According to vdW-DF-cx, Al2Mg6La (space group P4/mmm) has a formation energy from the elements of -0.13 eV atom⁻¹. At the PET-MAD-S 1.6 (machine-learned potential) level, Pt2Nb5Ta3 (space group Amm2) shows a formation energy from the elements of -0.24 eV atom⁻¹. At the vdW-DF level, SnPb2SSe2 (space group Imm2) shows a formation energy from the elements of -0.68 eV atom⁻¹. According to HSE06, PdPtRhTa (space group I-4m2) has a formation energy from the elements of -0.76 eV atom⁻¹.